RPBE-D3(0) on r2SCAN+rVV10 geometries gives one H₂S molecule on free-standing monolayer 1H-MoS₂ with a vacancy of one Mo and all its six S neighbours (remark: r2SCAN+rVV10 missed its lab check on the few such cases measured; the empty opening is metastable; one such state, which may not be the lowest) an energy relative to the free gas (dissociated and chemisorbed) of -3.31 eV.
RPBE-D3(0) on r2SCAN+rVV10 geometries gives one Ar atom on free-standing graphene with a Stone-Wales defect (remark: r2SCAN+rVV10 missed its lab check on the few such cases measured; bonds of the sheet break open; partly strain, at r2SCAN+rVV10's lattice constant) an energy relative to the free gas (at the transition state for passing through) of 14.04 eV and a barrier to pass through the sheet from its physisorption well of 14.13 eV.
r2SCAN+rVV10 predicts that atomic helium (one atom) on free-standing pristine ML 1H-MoSe₂ (remark: r2SCAN+rVV10 missed its lab check on the few such cases measured) has an energy relative to the free gas (at the transition state for passing through) of 4.59 eV, an adsorption energy (in its physisorption well, negative if bound) of -0.009 eV, an energy relative to the free gas (in its well within the opening) of 4.27 eV, a barrier to pass through the sheet from its physisorption well of 4.60 eV and a barrier from its well within the opening to the highest point of its way through of 0.33 eV.
rev-vdW-DF2 on r2SCAN+rVV10 geometries predicts that one H2O molecule on free-standing monolayer h-BN with a triangular 16-atom hole (ten B and six N) whose 12 rim atoms are replaced by O (the relaxed defect's two sides differ, and one is called the upper) (remark: r2SCAN+rVV10 missed its lab check on the few such cases measured; partly strain, at r2SCAN+rVV10's lattice constant; only a gas that has settled in a well meets a barrier) has an energy relative to the free gas (at the transition state for passing through) of -0.268 eV.
HSE06-D3(BJ) on r2SCAN+rVV10 geometries predicts that one Ar atom on a free-standing trigonal-prismatic (1H) WSe₂ monolayer with one missing Se in each face at the closest possible spacing (remark: r2SCAN+rVV10 missed its lab check on the few such cases measured; bonds of the sheet break open; new bonds form within the sheet; partly strain, at r2SCAN+rVV10's lattice constant) has an energy relative to the free gas (at the transition state for passing through) of 5.06 eV and a barrier to pass through the sheet from its physisorption well of 5.25 eV.